First-principles data

[r2SCAN] FeRuPd2Ni4B4 (Amm2): volume = 9.9 Å³ per atom
[PET-OMat-S (machine-learned potential)] RbSc5Te4Se4 (Cm): volume = 29.4 Å³ per atom
[PET-OMat-S (machine-learned potential)] Zn4SeS3 (Cm): volume = 21.0 Å³ per atom
[MACE-MPA-0 (machine-learned potential)] Ba4Si2SeS7 (P1): volume = 28.5 Å³ per atom
[PBEsol] Zr2Co2Al (C2/m) (remark: doubtful: it relaxed to a cell whose proportions differ from the given one's by over 8%): volume = 15.5 Å³ per atom
[r2SCAN] La4GeP2 (Cmcm): volume = 30.1 Å³ per atom
[r²SCAN+SOC] Mg-Zr-Ir compound MgZr2Ir3 (P4/mmm): volume = 17.0 Å³ per atom
[PBEsol] Ti-Mo-Al compound TiMoAl2 (Imm2): volume = 15.3 Å³ per atom
[PET-OMAD-S (machine-learned potential)] LaIr2GeSi (I4mm): volume = 17.7 Å³ per atom
[HSE06] SnGe3Se3S (Amm2): volume = 23.3 Å³ per atom
[LDA] BiSbSe2Cl2 (Pm): volume = 27.2 Å³ per atom
[WC] mercury magnesium zinc telluride (HgMgZn2Te4) (Pm): volume = 31.8 Å³ per atom
[HSE06+D3] In3Al3SeSTe4 (Cm): volume = 32.1 Å³ per atom
[PBEsol] CdZn3Se3Te (R3m): volume = 25.2 Å³ per atom
[r²SCAN+rVV10] Y2O2Se (I4/mmm): volume = 17.4 Å³ per atom
[PBEsol] Ba-Au-In-Sn compound BaAu2InSn (P4/nmm): volume = 25.8 Å³ per atom